Simulation summary

At the AM05 level, substitutional lanthanum (La_W) in alpha-tungsten (dopant: La, 12.5%) shows a near-Fermi-level density of states (DOS, window half-width ≈ 0.4 eV) of 0.620 states/eV per atom. According to SCAN, TaNi2Al3 in P4/mmm has a near-Fermi-level density of states (DOS, window half-width ≈ 0.4 eV) of 0.396 states/eV per atom. At the r²SCAN level, a neutral O vacancy (6-fold site) in Sr2RuZnO6 in I4/m (40-atom cell) shows a near-Fermi-level density of states (DOS, window half-width ≈ 0.4 eV) of 0.252 states/eV per atom, a spin polarisation near the Fermi level of 97.19 %, a total magnetization of the cell of 10 μ_B and a largest local spin magnetic moment μ_spin of 1.573 μ_B. According to HSE, iridium at the platinum position (Ir_Pt) in Cu3Au-type MnPt3 (sublattice concentration 1/24) has a near-Fermi-level density of states (DOS, window half-width ≈ 0.4 eV) of 0.512 states/eV per atom, a spin polarisation near the Fermi level of 7.65 % and a largest local spin magnetic moment μ_spin of 4.346 μ_B. At the GGA-PBEsol level, tungsten at the titanium position (W_Ti) (site 1 of 2) in Ti2NbMo3N6 in R3, no. 146 (sublattice concentration 1/8) shows a near-Fermi-level density of states (DOS, window half-width ≈ 0.4 eV) of 0.355 states/eV per atom. At the HSE level, a neutral molybdenum antisite on the palladium site (Mo_Pd) in Hf3Mo2Pd in Cmmm, no. 65 (24-atom host supercell) shows a near-Fermi-level density of states (DOS, window half-width ≈ 0.4 eV) of 0.889 states/eV per atom. At the GGA-PBEsol level, delta-MoN in P63mc shows a near-Fermi-level density of states (DOS, window half-width ≈ 0.4 eV) of 0.402 states/eV per atom. According to HISS, Ga substituting for Al (12-fold site) in CoAl4 in I4/mmm (1 in 36) has a near-Fermi-level density of states (DOS, window half-width ≈ 0.4 eV) of 0.301 states/eV per atom. According to SCAN, a neutral Ge vacancy (site 2 of 2) in Mg2Ge in P31m (27-atom cell) has a near-Fermi-level density of states (DOS, window half-width ≈ 0.4 eV) of 0.268 states/eV per atom. According to r²SCAN+rVV10+SOC, MgSc2Hf in P4/mmm has a near-Fermi-level density of states (DOS, window half-width ≈ 0.4 eV) of 0.964 states/eV per atom. According to GGA-PBEsol, a neutral iron-site vacancy (V_Fe) in HfFe4Ge2 in P42/mnm, no. 136 (28-atom host supercell) (remark: doubtful) has a near-Fermi-level density of states (DOS, window half-width ≈ 0.4 eV) of 0.863 states/eV per atom, a spin polarisation near the Fermi level of -1.30 %, a total magnetization of the cell of 11.78 μ_B and a largest local spin magnetic moment μ_spin of 2.013 μ_B. According to HSE, Y3Ag3Al8 in C2/m has a near-Fermi-level density of states (DOS, window half-width ≈ 0.4 eV) of 0.284 states/eV per atom. According to vdW-DF-C09, Ca6Ir6Al2Ga in Immm, no. 71 has a near-Fermi-level density of states (DOS, window half-width ≈ 0.4 eV) of 0.486 states/eV per atom. According to DFT-LDA, a neutral barium antisite on the calcium site (Ba_Ca) in Ba2CaIn2Sb4 in C2/m, no. 12 (36-atom host supercell) has a near-Fermi-level density of states (DOS, window half-width ≈ 0.4 eV) of 0.243 states/eV per atom. According to mBEEF, HfZr2TiSi8 in Amm2 has a near-Fermi-level density of states (DOS, window half-width ≈ 0.4 eV) of 0.273 states/eV per atom. At the HISS level, a neutral Sb-on-Ge antisite in Hf2GeSb in P63/mmc (32-atom cell) shows a near-Fermi-level density of states (DOS, window half-width ≈ 0.4 eV) of 0.354 states/eV per atom.